Computed values

FrKNaSb (P-3m1); r2SCAN+rVV10; effective mass of electrons 0.16 m0
Li2ZrN2 (P-3m1); r²SCAN; effective mass of electrons 0.82 m0
Sr$_{3}$InP$_{3}$ (No. 62); r2SCAN+rVV10; effective mass of electrons 0.37 m0
K$_{2}$NaAgF$_{4}$ (No. 10); r²SCAN; effective mass of electrons 0.62 m0
RbNdHgTe$_{3}$ (No. 63); r2SCAN+rVV10; effective mass of electrons 0.27 m0
C$_{13}$H$_{9}$ClOS (No. 4); r2SCAN+rVV10; effective mass of electrons 2.90 m0
Tl$_{3}$La$_{2}$YS$_{6}$ (No. 12); r2SCAN+rVV10; effective mass of electrons 1.20 m0
Sr$_{2}$C$_{3}$ (No. 43); r²SCAN; effective mass of electrons 1.40 m0
C$_{12}$H$_{17}$KO (No. 4); r2SCAN+rVV10; effective mass of electrons 3.50 m0
NaHoP2O7 (P21/c); r²SCAN; effective mass of electrons 0.54 m0
BiF$_{4}$ (No. 139); r2SCAN+rVV10; effective mass of electrons 2.40 m0
CsYAs$_{2}$S$_{7}$ (No. 5); r2SCAN+rVV10; effective mass of electrons 0.58 m0
HfZr$_{2}$Au$_{4}$Sn$_{4}$ (No. 121); r²SCAN; effective mass of electrons 0.62 m0
C22H28Cl6O2Sn2 (P-1); r2SCAN+rVV10; effective mass of electrons 2.50 m0
WO2 (Fm-3m); r2SCAN+U; effective mass of electrons 1.10 m0
YGaO$_{3}$ (No. 15); r²SCAN; effective mass of electrons 0.44 m0